We ran DFT-PBEsol on a (100)-oriented GeSbZr surface [P4/nmm] (7.6 Å film) and found that its nearest-neighbor distance averaged over all atoms is 2.764 Å, its extent of the slab's atomic coordinates along the surface normal is 5.759 Å and its min. internuclear distance is 2.604 Å.
When a two-dimensional crystal of AsCd2PSe6 [R3] (2 layers) is calculated with rVV10, the nearest-neighbor distance averaged over all atoms is 2.412 Å, the vertical height h between the lowest and highest atoms is 10.41 Å and the avg. interlayer spacing is 6.742 Å.
When a Sn(In) center in AlGaIn2O6 [P-6m2] (1 in 6) is calculated with DFT (LDA) (remark: doubtful: it includes the strain energy of another functional's geometry), the energy of substitution is 1.26 eV.
When the (11-20) surface of delafossite AgInO2 [R-3m] (4.9 Å film) is calculated with DFT-PBEsol, the nearest-neighbor distance averaged over all atoms is 2.040 Å, the extent of the slab's atomic coordinates along the surface normal is 3.270 Å and the min. internuclear distance is 2.013 Å.